* Gd2CoGe2 (C2/m), (001) surface plane, outermost layer Gd, subsurface Ge: r²SCAN surface formation energy 1.19 J m⁻²
* Al3.5Ni0.5C3 (R-3m), random alloy: r²SCAN mean first-shell distance R for Al–C pairs 2.05 Å, mean first-shell distance R for Ni–C pairs 2.06 Å
* 3R-MoTe2 (R3m), Fe on Mo's site: r²SCAN+rVV10 with HSE06 band edges trap level Et − Ev (+2/+1) 0.14 eV, trap depth Ec − Et (+2/+1) 1.10 eV, trap level Et − Ev (+1/0) 0.18 eV, trap depth Ec − Et (+1/0) 1.06 eV, trap level Et − Ev (0/−1) 0.65 eV, trap depth Ec − Et (0/−1) 0.59 eV
* SrGaAlS4 (P4/nbm), La substitutional on Sr: r²SCAN with HSE06 band edges (remark: further charges may be stable) N_unpaired (q = +1) 0.00, N_unpaired (q = 0) 1
* TlIn3S5 (C2/m), (001) surface, ending in half a plane of In over S: r²SCAN out-of-plane displacement of outer indium atoms (positive away from the slab centre) -1.22 Å
* YNiSb (F-43m), (100) surface plane, outermost layer Ni, subsurface YSb: r²SCAN electron work function 3.45 eV
* KInTe2 (I4/mcm), (110) surface plane, outermost layer a half-occupied layer of K, subsurface Te: r²SCAN+rVV10 out-of-plane displacement of outer potassium atoms (positive away from the slab centre) -0.32 Å
* BaCa5Te6 (C2/m), Te interstitial: r²SCAN+rVV10 with HSE06 band edges PL band width W(300 K) for electron capture by the +1 state 0.29 eV
* Ba4Ag3Ga (Pmm2), (100) surface, ending in half a plane of Ba2Ag2 over Ba2AgGa: r²SCAN mean E_surf 0.59 J m⁻², average of the principal surface stresses (mean of both faces, tension positive) 0.5 N/m
* Bi2Nb3S6 (P63/mcm), (10-10) surface plane, outermost layer NbS2, subsurface BiNbS2 and, on the other side, outermost layer BiNbS2, subsurface BiNbS2: r²SCAN mean E_surf 1.10 J m⁻², average of the principal surface stresses (mean of both faces, tension positive) -0.1 N/m
* Sr2SnS5 (P21212), (041) surface plane, outermost layer S (out of SnS5), subsurface Sr4S3, 2 S, SnS4 (out of SnS5) and Sn: r²SCAN surface formation energy 0.39 J m⁻²
* PrNi4Cd (F-43m), (311) surface plane, outermost layer a half-occupied layer of Ni, subsurface Pr: r²SCAN electron work function 3.38 eV
* TiAt2 (P-3m1): r²SCAN+rVV10 calculated band-gap energy 0.75 eV
* ZnBeTe2 (Pmn21), Al substitutional on Be: HSE06 trap level Et − Ev (+1/−1) 2.25 eV, trap depth Ec − Et (+1/−1) 0.37 eV
* ScOCl (Pmmn), Sm on Sc's site, in the growth that favours it most: r²SCAN+rVV10 with HSE06 band edges defect formation energy of the 0 charge state for EF at the valence band edge 0.87 eV
* BaSixGe1−xO3 (x = 0.375) (P212121), disordered solid solution: r²SCAN mean first-shell distance R for Si–O pairs 1.64 Å, mean first-shell distance R for Ge–O pairs 1.76 Å
* TaNb3Ru4 (P4/mmm): r²SCAN N(EF) with SOC 0.87 per eV per atom, SOC-corrected cohesive energy 6.66 eV per atom
* C15 EuPt2, (110) surface plane, outermost layer a half-occupied layer of Pt, subsurface EuPt: r²SCAN out-of-plane displacement of outer platinum atoms (positive away from the slab centre) -0.25 Å
* Zr2.625Rh0.375N4 (Pnma), disordered solid solution: r²SCAN mean absolute spin magnetic moment within Rh atomic spheres 0.14 μ_B
* V0.75Mn0.25O2 (Pnma), random alloy: HSE06 calculated band-gap energy 1.92 eV
* CsDyS4 (P4/nbm): r²SCAN+rVV10 (remark: 4f levels left out) distance to the convex hull 2 meV per atom, density 4.67 g cm⁻³
* diamond-cubic Ge (Fd-3m), (111) surface, ending in Ge over Ge, from the bulk band edges: r²SCAN IP 4.84 eV; vs measured: ionisation energy = 4.8 eV (single crystal, (111) face, photoelectric threshold)
* Ti5Ge2.25Si0.75 (P63/mcm), disordered solid solution: r²SCAN mean atomic volume 15.8 Å³ per atom
* SmCoGe (Pnma), neutral Co vacancy, Co-rich: r²SCAN unrelaxed defect formation energy 0.60 eV, change in net magnetisation with 4f moments omitted 1.1 μ_B